formula & symmetry & method & mean Al-site bond distance (CN = 4) [Å] \\
\hline
ordered Al0.25Ga0.75P0.5As0.5 & #8 & r²SCAN & 2.406 \\
CsAlSe2 & C2/c & r²SCAN & 2.393 \\
ordered In0.75Al0.25P0.5Sb0.5 & #6 & r²SCAN & 2.560 \\
Al2TeS4 & #12 & r2SCAN+D3(BJ) & 2.279 \\
C10H6Al2F4N4 & #12 & HSE06+D3 & 1.773 \\
Al2Ga2SnO8 & #12 & r²SCAN & 1.773 \\
AgAuAl2O4 & #5 & r2SCAN+D3(BJ) & 1.775 \\
Al2TaC2 & #15 & r²SCAN & 2.132 \\
AlGeTe3 & #11 & GGA-PBEsol & 2.646 \\
CuHgAlTe3 & #8 & r²SCAN & 2.655 \\